Simulation summary

Rh5Ge2Si (space group Pbam) by DFT (r2SCAN) => formation energy per atom -0.59 eV/atom